With PET-OMAD-S (machine-learned potential), we obtain for the (010) surface of Si3Ge in Cc (10.1 Å film, hydrogen-capped) a surface energy referenced to the bulk and molecular H2 of 0.161 J/m².